When Al on Si's site next to Si on C's site in 4H-SiC [P63mc] (in its lowest form at each charge) is calculated with HSE06 (remark: not checked against measurements), the minimum eigenvalue of the elastic dipole tensor P(q = +1), electron chemical potential at the VBM (positive for a defect that expands the host) is 0.1 eV, the intermediate principal value of the elastic dipole tensor (positive = expansive) for charge state +1, Fermi level at the VBM is 32.5 eV and the maximum principal elastic dipole, charge +1, EF − E_VBM = 0 (positive for expansion) is 32.5 eV.
When Ca on La's site next to interstitial H in rhombohedral LaAlO3 [R-3c] (in its lowest form at each charge) is calculated with r²SCAN (remark: rough, as the host's stress is far from linear; the pair may not be bound; not checked against measurements), the minimum eigenvalue of the elastic dipole tensor P(q = -2), electron chemical potential at the VBM (positive for a defect that expands the host) is -4.0 eV, the intermediate principal value of the elastic dipole tensor (positive = expansive) for charge state -2, Fermi level at the VBM is 9.6 eV and the maximum principal elastic dipole, charge -2, EF − E_VBM = 0 (positive for expansion) is 11.8 eV.
We ran HSEsol on a vacant Al site paired with a C-on-Al substitution (VAl–CAl) in α-aluminum oxide [R-3c] (in its lowest form at each charge) (remark: the spin is unsure; the supercell may bias an open shell's anisotropy; not checked against measurements) and found that its lowest eigenvalue of the elastic dipole tensor in charge state 0 (positive for lattice expansion) is 0.8 eV, its median of the three elastic dipole tensor eigenvalues for the defect with charge 0 (positive when the crystal tends to expand) is 3.1 eV and its largest eigenvalue of the defect force-dipole tensor at charge 0 (positive when the defect expands the lattice) is 17.5 eV.
When a Hf-on-La substitution paired with a Hf-on-La substitution (HfLa–HfLa) in hexagonal lanthana (in its lowest form at each charge) is calculated with HSEsol (remark: not checked against measurements), the lowest eigenvalue of the elastic dipole tensor in charge state 0 (positive for lattice expansion) is -17.0 eV, the median of the three elastic dipole tensor eigenvalues for the defect with charge 0 (positive when the crystal tends to expand) is -6.1 eV and the largest eigenvalue of the defect force-dipole tensor at charge 0 (positive when the defect expands the lattice) is -0.1 eV.